Computed values

| formula | symmetry | system | functional | result |
|---|---|---|---|---|
| Mg3Pd2CuGa3 | No. 189 | - | LDA | electronic density of states near the Fermi level (within about 0.2 eV) 0.364 states/eV per atom |
| HfPdAl2 | No. 123 | lattice parameters set to HfPdGa2 values | rev-vdW-DF2 | electronic density of states near the Fermi level (within about 0.2 eV) 0.413 states/eV per atom; ⟨vF⟩ 6.171 10⁵ m/s |
| Ta5Ru | No. 12 | under uniaxial strain of +3% in the [010] direction | HSE | electronic density of states near the Fermi level (within about 0.2 eV) 0.529 states/eV per atom; E(ε) − E(0) 10.59 meV/atom; uniaxial normal stress (compression negative) 6.463 GPa |
| ScRuGe | No. 189 | - | r²SCAN | electronic density of states near the Fermi level (within about 0.2 eV) 0.273 states/eV per atom |